First-principles data

1. Zn$_3$MgSe$_4$ (P-43m), N$_\text{i}$, alloy with an ordered atomic arrangement: DD-RSH-CAM (remark: a lower state may be missing; a further charge may be stable; this method missed its lab check) q$_{min}$ (lowest stable charge state) -1 e
2. alpha-TeO$_2$ (P4$_1$2$_1$2), Ag$_\text{i}$: r²SCAN with HSE06 band edges (remark: a lower state may be missing) q$_{min}$ (lowest stable charge state) -1 e
3. ferroelectric LiTaO3 (R3c), Ni on Ta's site: hybrid DFT (HSE06) (remark: a further charge may be stable; this method missed its lab check) q$_{min}$ (lowest stable charge state) -3 e
4. zinc-blende ZnSe, Bi$_\text{Zn}$: DD-RSH-CAM (remark: a further charge may be stable; a lower state may be missing) q$_{min}$ (lowest stable charge state) -1 e